Computed values

[r²SCAN+D3(BJ)] trigonal In₄N₃P (space group P3m1, #156): mean atomic volume = 17.6 Å3/atom